Within r²SCAN+U, V4OF11 (C2, No. 5) is found to have a formation energy of -3.11 eV per atom.
RhMg2B6 (Pbam, No. 55) was studied in r²SCAN, where its interband ε2 (0.5 eV) equals 2.9, its interband ε2 (0.75 eV) equals 5.5, its interband ε2 (1 eV) equals 6.6, its interband ε2 (1.25 eV) equals 8.1, its interband ε2 (1.5 eV) equals 11 and its interband ε2 (2 eV) equals 15.
Within r²SCAN, Hf3RuAl3Si2 (P-62m) is found to have an interband ε2 (3 eV) of 20 and an interband ε2 (5 eV) of 11.
Within r²SCAN, NiCa2Si3 (Fmmm, No. 69) is found to have a mean Bader charge (Ca) of 1.41 e, a mean Bader charge (Ni) of -0.85 e and a mean Bader charge (Si) of -0.65 e.
Within r²SCAN+rVV10, C4H16Cl2N8NiS4 (I4, No. 79) is found to have an electron density of states mass of 9.8 m_e, an effective density of conduction states at 300 K of 7.7e+20 per cm³, a distance to the next conduction band of its spin of 0.09 eV, a hole mass of 21 m_e, a hole density of states mass of 12 m_e and an effective density of valence states at 300 K of 1e+21 per cm³.
Within r²SCAN, Ba2Rh5B4 (Fmmm) is found to have a field gradient Vzz (Ba) of -19.1 ×10²¹ V/m², a field gradient's asymmetry (Ba) of 0.83, a quadrupole coupling size (Ba) of 109 MHz, a highest NQR line (Ba) of 60.6 MHz, a field gradient Vzz (B) of 0.55 ×10²¹ V/m² and a field gradient's asymmetry (B) of 0.58.
C15H10F5NO (Cc, No. 9) was studied in r²SCAN+rVV10, where its mean Bader basin volume (C) equals 8.9 Å³, its mean Bader basin volume (H) equals 6.4 Å³, its mean Bader basin volume (O) equals 17.9 Å³, its mean Bader basin volume (N) equals 13.1 Å³ and its mean Bader basin volume (F) equals 15.8 Å³.
Within r²SCAN, Mo4W2V5 (C2/m, No. 12) is found to have an interband ε2 (0.5 eV) of 90, an interband ε2 (0.75 eV) of 47, an interband ε2 (1 eV) of 36, an interband ε2 (1.25 eV) of 34, an interband ε2 (1.5 eV) of 32 and an interband ε2 (2 eV) of 26.
ScInS2 (P63/mmc) was studied in r²SCAN, where its formation energy equals -1.51 eV per atom.
Co5Fe2 (P-1, No. 2) was studied in r²SCAN, where its elastic constant (C45) equals 24.2 GPa, its elastic constant (C46) equals -34.5 GPa and its elastic constant (C56) equals 0.5 GPa.
Within r²SCAN, Ca10(O2)(PO4)6 (P-3) is found to have a mean electron effective mass of 2.00 electron masses.
Within r²SCAN, FeHfSc2 (Cmcm, No. 63) is found to have a formation energy of 0.03 eV per atom.
TlK2RbCl4 (P2/m, No. 10) was studied in r²SCAN+rVV10, where its mean electron effective mass equals 0.73 electron masses.
Within r²SCAN+U+rVV10, CoSb2F12 (P-1, No. 2) is found to have a bulk modulus of 29 GPa.
Pt3Y2Si5 (Ibam, No. 72) was studied in r²SCAN, where its colour CIELAB (L*) equals 74, its colour CIELAB (a*) equals 2, its colour CIELAB (b*) equals 0.00 and its colour CIELAB (C*) equals 2.
Ag2Pd5La5 (C2/m, No. 12) was studied in r²SCAN, where its electrons per atom (filled shells, La 5d) equals 2.1, its band centre from the Fermi level (filled shells, La 5d) equals -2.18 eV, its electrons per atom (filled shells, La 4f) equals 0.2, its band centre from the Fermi level (filled shells, La 4f) equals -2.26 eV, its electrons per atom (filled shells, Pd 4d) equals 9.3 and its band centre from the Fermi level (filled shells, Pd 4d) equals -3.22 eV.